DFT results

crystal  space group  system  method  remark  net magnetic moment [μB/atom]  expt.
murashkoite (FeP)  -  (001) biaxial strain, ε = +4.5%  PBEsol  -  0.00  -
AlMo4Se8  F-43m, #216  initial space group F-43m  PBE  -  0.07  -
TlMn2V  Fm-3m, #225  lattice fixed to that of VMn2Al  PBEsol  doubtful  0.44  -
CoIr  R-3m, #166  -  LAK  -  0.00  -
MgFe2O4  I41/amd  -  LDA+U  -  0.00  MgFe2O4 (spinel, Fd-3m): saturation moment per atom = 0.157 μB
CrNaK3Cl6  R-3m, #166  -  LDA  -  0.36  -
Fe2Mn3NaO8  R3m, #160  at a pressure of 3 GPa  PBE  -  0.86  -
Sr3MgCoO6  R-3c  spins ferromagnetic  PBE+U  -  0.43  -